compound; system; method; remark; result
β-Si3N4(0001) with 6.0 OH and 6.0 NH per nm²; etch step (*N)2(*NH)SiF + HF(g) → (*N)2SiF2···*NH2 (HF adding across the Si-N back bond (to *NH), with a neighbouring group of the surface as the proton's relay), 1.50 nm² cell; transition-state theory on r2SCAN+rVV10; "this method missed its lab check on barriers; the surface is metastable, as it has a lower form"; "log10 reaction rate (s⁻¹ per free site, from gas, 1 Torr, 25 °C) -9.1; log10 reaction rate (s⁻¹ per free site, from gas, 1 Torr, 250 °C) -4.4; log10 reaction rate (s⁻¹ per free site, from gas, 1 Torr, 600 °C) -1.8; log₁₀ of the surface reaction rate constant k (s⁻¹) from the adsorbed state at 25 °C -7.8; log₁₀ of the surface reaction rate constant k (s⁻¹) from the adsorbed state at 250 °C 0.7; log₁₀ of the surface reaction rate constant k (s⁻¹) from the adsorbed state at 600 °C 5.1"
gas-phase dissociative ionization e⁻ + InEt(hmds) → InEt⁺ + hmds + 2 e⁻; hmds: bis(trimethylsilyl)amido; PBE0-D3(BJ)//ωB97X-D3(BJ); not checked against measurements; E_th (thermochemical, 0 K) 8.90 eV